First-principles data

cubic ScB12; LAK; average DOS within approximately ±0.4 eV of the Fermi level 0.076 states/eV per atom
SnSi3C2Ge2 [P3m1], -2% biaxial strain in the (0001) plane; GFN1-xTB (tight binding); average DOS within approximately ±0.4 eV of the Fermi level 0.148 states/eV per atom; E(ε) − E(0) 8.199 meV per atom; average in-plane stress (tensile positive) -3.633 GPa
Sc2Ru2AsP [P-6, No. 174]; DFT-LDA; average DOS within approximately ±0.4 eV of the Fermi level 0.389 states/eV per atom
AlBN2 [P3m1, No. 156]; PBE+D3(BJ) (remark: doubtful); average DOS within approximately ±0.4 eV of the Fermi level 0.244 states/eV per atom